Calculated properties

DFT-r2SCAN gives an O atom (neighbours Ga at 1.85 Å (which has 4 O), Ga at 1.89 Å (3 O), Zn at 2.01 Å (4 O); 2.94 Å from the defect) at an O vacancy (charge +1; the missing O was bonded to 1 In and 2 Ga; nearest metals Ga at 1.7 Å, In at 1.8 Å, Ga at 2.5 Å, Zn at 3.4 Å and In at 3.4 Å) in amorphous InGaZnO₄ with a low mass density of 5.53 g cm⁻³ (remark: not checked against measurements; a learned potential made the glass; this form is never the stable one in HSE06) an isotropic ¹⁷O hyperfine coupling of -86.0 MHz, a principal ¹⁷O hyperfine value (smallest in size) of -74.0 MHz, a principal ¹⁷O hyperfine value (middle in size) of -75.0 MHz and a principal ¹⁷O hyperfine value (largest in size) of -110 MHz.

r2SCAN-D4/SMD//B3LYP-D4 predicts that the aqueous cleavage of the Si-O bond of Si((CH2)3NH2)(OH)2-OSiH3 (a cluster model of a low-k film or a silane's monolayer) by HF with H3O⁺ (3 further explicit waters, etchant at 1 mol/L, its parts already together, associative path) (remark: this method missed its lab check) has a Gibbs energy of the reactant complex relative to the separated reactants (25 °C) of -42.9 kJ/mol, a Gibbs energy of the first transition state relative to the separated reactants (Si-F forms, 25 °C) of 1.2 kJ/mol, a Gibbs energy of the first intermediate relative to the separated reactants (adduct, 25 °C) of -6.0 kJ/mol, a Gibbs energy of the second intermediate relative to the separated reactants (adduct, 25 °C) of -15.2 kJ/mol, a Gibbs energy of the third transition state relative to the separated reactants (Si-O breaks, 25 °C) of -8.5 kJ/mol and a Gibbs energy of the product complex relative to the separated reactants (25 °C) of -46.6 kJ/mol.

ωB97M-V//PBE0-D3(BJ) gives the gas-phase reaction GaMe3 + H2O → GaMe2(OH) + CH4 (remark: not checked against measurements) a reaction enthalpy at 298 K of -83.8 kJ/mol, a Gibbs energy of reaction at 298 K and 1 bar of -82 kJ/mol, a Gibbs energy of reaction at 500 K and 1 bar of -81 kJ/mol and a Gibbs energy of reaction at 700 K and 1 bar of -81 kJ/mol.

RPBE//rev-vdW-DF2 gives the elementary step C₂H₅* + * → C₂H₄* + H* on Mo(110) an activation barrier from the adsorbed reactant of 0.35 eV.

rev-vdW-DF2 predicts that the band of the antisymmetric N-H stretch of weakly hydrogen-bonded NH2 bonded to Si (3 modes per cell) at the reacting site before the step N-H* + HfCp(NMe2)3 → N-Hf(C5H5)(NMe2)2* + HNMe2 on β-Si₃N₄(0001) with 6.0 NH₂/nm² and 6.0 NH/nm² (simulation cell of 1.5 nm²) has a mean length of the stretching bonds of 1.021 Å.

r2SCAN on r2SCAN+rVV10 geometries predicts that a C atom (in C3H9Si; bonded to 3 H and Si; one of 3 alike) of the adsorbed product of the step N-H* + SiMe3(NMe2) → N-SiMe3* + HNMe2 on GaN(10-10) fully covered with Ga-NH₂ and N-H groups (one NH₂ per top Ga, one H per top N) (adsorbed at a surface density of 1.01 × 10¹⁴ per cm²) (remark: the product may have lower forms) has a Bader charge of C (ground state) of -0.69 e, a Bader charge of C (with the core hole, counting its charge) of -1.38 e and an adsorbate's gain of Bader electrons with the core hole (which overstates the charge transfer) of 0.12.

transition-state theory on RPBE with r2SCAN+rVV10's prefactor gives a single Ru adatom on Cu(110) under 1.5% of biaxial compression (remark: not checked against measurements; the prefactor is assumed, and may be tenfold off) a rate per path of hopping in the easiest direction (25 °C) of 3.4e+08 s⁻¹, a rate per path of hopping in the easiest direction (100 °C) of 2.4e+09 s⁻¹, a rate per path of hopping in the easiest direction (250 °C) of 2.1e+10 s⁻¹ and a rate per path of hopping in the easiest direction (400 °C) of 7.1e+10 s⁻¹.

DFT-PBEsol gives the band of the bend of H bonded to two Si (one mode per cell) at the reacting site after the step SiH2Cl* → SiH* + HCl(g) (at two bonded surface atoms (Si-SiH2Cl and Si-H)) on Si(110) surface with all other sites capped by H (simulation cell of 1.3 nm²) (remark: the product may have lower forms) a harmonic wavenumber of 682 cm-1.

r2SCAN+rVV10 gives the band of the rock of CH3 bonded to Si (mixed with the symmetric Si-O stretch of O bonded to two Si; the 2nd highest in wavenumber of 3 such; 2 modes per cell) at the reacting site after the step O-H* + O-SiMe2(NMe2)* → (O)2SiMe2* + HNMe2 (earlier: SiMe2(NMe2)2 binds at O-H and loses NMe2 as HNMe2) on a-SiO₂ surface at a coverage of 4.1 OH/nm² (simulation cell of 1.5 nm²) (remark: such values missed their lab check in r2SCAN+rVV10; one small patch, and a learned potential made the glass; the product may have lower forms) a harmonic wavenumber of the band's lowest mode of 747 cm-1 and a harmonic wavenumber of the band's highest mode of 765 cm-1.

DFT-r2SCAN predicts that Li2AgIn (space group F-43m) (remark: not checked against measurements) has a squared Drude plasma energy of 56.7 eV².

r2SCAN+rVV10 gives gadolinium-doped Hf₀.₅Zr₀.₅O₂ in the polar Pca2_1 phase, Gd on 6.25% of cation sites with compensating V_O on 1.56% of O sites (zero external stress, single Hf₁₅Zr₁₅Gd₂O₆₃ SQS cell, concerted ferroelectric switching by O migration across the cation layers via Pbcm) a mean travel of the anions relative to the cations of 0.702 Å and an effective charge of an anion over its travel of -2.02 e.

DFT-r2SCAN gives W_Ir substitutional defect in amorphous Ir₄₅Ta₅₅ (avg. over sites) (remark: not checked against measurements; a learned potential made the glass; only 2 sites gave a value; sites were chosen for an easy hop of the host's atom) a binding energy to a neighbouring Ir vacancy (positive if they attract) of -0.19 eV and a barrier to hop into a neighbouring Ir vacancy of 0.91 eV.